Calculations on neutral antisite Hf on the Mg sublattice (Hf_Mg) in MgHfNi4 [F-43m] (24-atom cell, from the pure elements) with SevenNet-l3i5 (machine-learned potential) yield a formation energy of -0.27 eV. Calculations on a neutral Cu monovacancy (V_Cu) (site 3 of 3) in Rh3Cu5 [R-3m] (32-atom cell, Rh-rich) with HSE06 (remark: doubtful: it includes the strain energy of another functional's geometry) yield a formation energy of 1.36 eV. Calculations on a neutral Ba monovacancy (V_Ba) (next to 6 As and 6 Au) in Ba3Au2Zn2As4 [P-3m1] (33-atom cell, from the pure elements) with r²SCAN (remark: doubtful) yield a formation energy of 4.06 eV. With LDA, we obtain for neutral antisite Te on the Sn sublattice (Te_Sn) in SnMoTe4 [P-6m2] (24-atom cell, from the pure elements) (remark: doubtful: it includes the strain energy of another functional's geometry) a formation energy of 0.34 eV.